When Rb3ZrF7 [Cm] is calculated with r2SCAN, the average electron effective mass is 0.65 mₑ.

We ran r2SCAN on Pd4Al3Si [R3] and found that its d_NN(Pd–Si) is 2.47 Å and its d_NN(Pd–Al) is 2.57 Å.